DFT results

| compound | case | theory | remark | quadrupole coupling C_Q of ¹⁷O [MHz] | field-gradient asymmetry η |
|---|---|---|---|---|---|
| low-density amorphous InGaZnO₄ (5.24 g/cm³) | O atom (neighbours Ga at 1.78 Å (which has 4 O), Zn at 1.97 Å (4 O), Zn at 1.97 Å (3 O); 2.96 Å from the defect) at an O vacancy holding two H (charge 0; as two H on metals; the missing O was bonded to 2 Ga and 1 Zn; nearest metals Zn at 1.7 Å, Ga at 2.0 Å, Ga at 2.7 Å, Zn at 2.8 Å and Zn at 3.5 Å) | r²SCAN | such values missed their lab check; a learned potential made the glass; includes a lasting rearrangement of the glass; the sign means little, as η is near 1 | 4.60 | 0.93 |